Computed values

BaO₄ (space group #10) was studied in rev-vdW-DF2 (remark: doubtful: the cell isn't fully relaxed), where its density of states within about 0.2 eV of the Fermi level equals 0.783 states/eV per atom.

NiPtCoSi₃ (space group #25) was studied in PBEsol, where its density of states within about 0.2 eV of the Fermi level equals 0.548 states/eV per atom.

Au₂NiMg₃ (space group #123) was studied in HSE06, where its density of states within about 0.2 eV of the Fermi level equals 0.270 states/eV per atom.

Within WC, cubic perovskite BiBaO₃ (under 2 GPa) is found to have a density of states within about 0.2 eV of the Fermi level of 0.161 states/eV per atom.

Within TM, a two-dimensional crystal of AmOBr (isotropic in-plane strain of +1.5%) (remark: doubtful) is found to have a density of states within about 0.2 eV of the Fermi level of 1.371 states/eV per atom and a spin polarisation near the Fermi level of 100 %.

Ti3Pd5 (space group P4/mmm) (-2.4% uniaxial strain along [100]) was studied in HSE06, where its density of states within about 0.2 eV of the Fermi level equals 0.469 states/eV per atom, its energy relative to the unstrained cell equals 1.051 meV/atom and its uniaxial stress, positive in tension equals -0.840 GPa.

Ca4Zn2N2BiSb (space group P4/mmm) (+4.5% shear strain between [001] and [110]) was studied in LDA, where its density of states within about 0.2 eV of the Fermi level equals 0.117 states/eV per atom.

Ni₂UP₂ (space group #139) (uniaxial [110] strain of +2.25%, laterally clamped) was studied in PBEsol (remark: doubtful: the average over energy may be far from the value at the Fermi level itself, and can even change the other way), where its density of states within about 0.2 eV of the Fermi level equals 1.344 states/eV per atom.